DFT results

r2SCAN predicts that orthorhombic GaHo<sub>3</sub>S<sub>6</sub> [Cmc2<sub>1</sub>, orthorhombic] has a r2SCAN-BTE phonon thermal conductivity at 300 K, maximised over all directions of 3.70 W/m-K.